KCuZnTiSe<sub>3</sub>S (#40), P<sub>S</sub>; the study of a defect (r²SCAN, against HSE06's band edges, with one trapped carrier's self-interaction removed); mid-gap defect formation energy in the most favourable chemical-potential limit: 1.74 eV
PtGe2Te2I4 (P-3m1), Cu on Ge's site; the study of a defect (r²SCAN+rVV10, against HSE06's band edges); mid-gap defect formation energy in the most favourable chemical-potential limit: -0.46 eV
zircon-type ZrSiO<sub>4</sub>, B<sub>Si</sub>; the study of a defect (r²SCAN, against HSE06's band edges, with one trapped carrier's self-interaction removed); mid-gap defect formation energy in the most favourable chemical-potential limit: 0.04 eV
wurtzite AlP, Si<sub>P</sub>; the study of a defect (r²SCAN+rVV10, against HSE06's band edges, with one trapped carrier's self-interaction removed); mid-gap defect formation energy in the most favourable chemical-potential limit: 1.06 eV
wurtzite ZnS, P<sub>S</sub>; the study of a defect (r²SCAN, against HSE06's band edges); mid-gap defect formation energy in the most favourable chemical-potential limit: 0.58 eV
Zn2AlVN4 (Pc), Li on Zn's site; the study of a defect (r²SCAN, against HSE06's band edges, with one trapped carrier's self-interaction removed); mid-gap defect formation energy in the most favourable chemical-potential limit: 0.91 eV
ordered Hf<sub>0.875</sub>Zr<sub>0.125</sub>O<sub>2</sub> (#1), Cu<sub>i</sub>; the study of a defect (r²SCAN, against HSE06's band edges); mid-gap defect formation energy in the most favourable chemical-potential limit: 3.48 eV; mid-gap formation enthalpy ΔH<sub>f</sub> of the Cu interstitial (Δμ_Cu = 0 relative to the element): 3.48 eV
KBa<sub>5</sub>(BO<sub>3</sub>)<sub>3</sub>Te (#140), H<sub>i</sub>; the study of a defect (r²SCAN, against HSE06's band edges); mid-gap defect formation energy in the most favourable chemical-potential limit: 0.95 eV
LuYO2(O2) (Cm), interstitial H; the study of a defect (r²SCAN, against HSE06's band edges); mid-gap defect formation energy in the most favourable chemical-potential limit: 1.16 eV
YIn<sub>2</sub>SbO<sub>7</sub> (#63), Cl<sub>i</sub>; the study of a defect (r²SCAN, against HSE06's band edges, with one trapped carrier's self-interaction removed); mid-gap defect formation energy in the most favourable chemical-potential limit: 5.20 eV; mid-gap formation enthalpy ΔH<sub>f</sub> of the Cl interstitial (Δμ_Cl = 0 relative to the element): 4.00 eV
Rb<sub>3</sub>CuSi<sub>4</sub> (#59), Ni<sub>Cu</sub>; the study of a defect (r²SCAN, against HSE06's band edges); mid-gap defect formation energy in the most favourable chemical-potential limit: 1.14 eV
SrAgCuSiTe4 (I-4), interstitial H; the study of a defect (r²SCAN, against HSE06's band edges); mid-gap defect formation energy in the most favourable chemical-potential limit: 1.28 eV
Hf<sub>2</sub>TiSnO<sub>8</sub> (#3), H<sub>i</sub>; the study of a defect (r²SCAN, against HSE06's band edges); mid-gap defect formation energy in the most favourable chemical-potential limit: 0.06 eV
YTiNbO<sub>6</sub> (#14), Cl<sub>i</sub>; the study of a defect (r²SCAN, against HSE06's band edges); mid-gap defect formation energy in the most favourable chemical-potential limit: 5.10 eV; mid-gap formation enthalpy ΔH<sub>f</sub> of the Cl interstitial (Δμ_Cl = 0 relative to the element): 3.90 eV
ZnBe2Te3 (Cc), Cu on Be's site; the study of a defect (r²SCAN, against HSE06's band edges); mid-gap defect formation energy in the most favourable chemical-potential limit: -0.30 eV
ScAlO<sub>3</sub> perovskite (#62), Cl<sub>i</sub>; the study of a defect (r²SCAN, against HSE06's band edges); mid-gap defect formation energy in the most favourable chemical-potential limit: 9.39 eV; mid-gap formation enthalpy ΔH<sub>f</sub> of the Cl interstitial (Δμ_Cl = 0 relative to the element): 8.19 eV
ordered Mg<sub>0.5</sub>Zn<sub>0.5</sub>Te (#122), H<sub>i</sub>; the study of a defect (r²SCAN+rVV10, against HSE06's band edges); mid-gap defect formation energy in the most favourable chemical-potential limit: 1.80 eV
ordered Ga<sub>0.25</sub>Al<sub>0.75</sub>N (#121), Li<sub>i</sub>; the study of a defect (r²SCAN, against HSE06's band edges); mid-gap defect formation energy in the most favourable chemical-potential limit: 0.94 eV; formation energy of the interstitial with the Fermi level at midgap, referenced to the pure element: 0.39 eV
Ca3Al2P4 (C2/c), Si on P's site; the study of a defect (r²SCAN, against HSE06's band edges); mid-gap defect formation energy in the most favourable chemical-potential limit: 0.68 eV
In<sub>2</sub>SeS<sub>2</sub> (#141), Cl<sub>S</sub>; the study of a defect (r²SCAN, against HSE06's band edges); mid-gap defect formation energy in the most favourable chemical-potential limit: -0.11 eV
chrysoberyl (BeAl<sub>2</sub>O<sub>4</sub>), Na<sub>i</sub>; the study of a defect (r²SCAN, against HSE06's band edges, with one trapped carrier's self-interaction removed); mid-gap defect formation energy in the most favourable chemical-potential limit: 3.34 eV; mid-gap formation enthalpy ΔH<sub>f</sub> of the Na interstitial (Δμ_Na = 0 relative to the element): 3.19 eV
Li<sub>2</sub>Sn<sub>2</sub>Te<sub>3</sub> (#166), H<sub>i</sub>; the study of a defect (r²SCAN, against HSE06's band edges); mid-gap defect formation energy in the most favourable chemical-potential limit: 1.73 eV
ZnAl2GeAs4 (I-42m), interstitial H; the study of a defect (r²SCAN+rVV10, against HSE06's band edges); mid-gap defect formation energy in the most favourable chemical-potential limit: 1.80 eV
CuMgHgAlTe<sub>4</sub> (#82), H<sub>i</sub>; the study of a defect (r²SCAN, against HSE06's band edges); mid-gap defect formation energy in the most favourable chemical-potential limit: 1.76 eV
Cu<sub>2</sub>BeGeS<sub>4</sub> (#121), H<sub>i</sub>; the study of a defect (r²SCAN, against HSE06's band edges); mid-gap defect formation energy in the most favourable chemical-potential limit: 1.94 eV
MgBeTe<sub>2</sub> (#122), H<sub>i</sub>; the study of a defect (r²SCAN+rVV10, against HSE06's band edges); mid-gap defect formation energy in the most favourable chemical-potential limit: 1.53 eV
DyZnAsO (#129), H<sub>i</sub>; the study of a defect (r²SCAN, against HSE06's band edges); mid-gap defect formation energy in the most favourable chemical-potential limit: 1.80 eV
Si<sub>3</sub>(BO<sub>3</sub>)<sub>4</sub> (#220), Cu<sub>i</sub>; the study of a defect (r²SCAN, against HSE06's band edges); mid-gap defect formation energy in the most favourable chemical-potential limit: 2.12 eV; mid-gap formation enthalpy ΔH<sub>f</sub> of the Cu interstitial (Δμ_Cu = 0 relative to the element): 2.12 eV
Ba<sub>3</sub>ScBi<sub>3</sub> (#64), H<sub>i</sub>; the study of a defect (r²SCAN+rVV10, against HSE06's band edges); mid-gap defect formation energy in the most favourable chemical-potential limit: 1.03 eV
Na<sub>4</sub>Li<sub>3</sub>Ba<sub>8</sub>AgTe<sub>8</sub>F<sub>8</sub> (#111), K<sub>Ba</sub>; the study of a defect (r²SCAN+rVV10, against HSE06's band edges, with one trapped carrier's self-interaction removed); mid-gap defect formation energy in the most favourable chemical-potential limit: -0.31 eV
LiAg<sub>2</sub>GaAl<sub>2</sub>O<sub>6</sub> (#166), Be<sub>Al</sub>; the study of a defect (r²SCAN, against HSE06's band edges, with one trapped carrier's self-interaction removed); mid-gap defect formation energy in the most favourable chemical-potential limit: 1.38 eV
Al<sub>4</sub>Sb<sub>2</sub>Te<sub>2</sub>Se (#8), Mg<sub>Al</sub>; the study of a defect (r²SCAN+rVV10, against HSE06's band edges, with one trapped carrier's self-interaction removed); mid-gap defect formation energy in the most favourable chemical-potential limit: 0.82 eV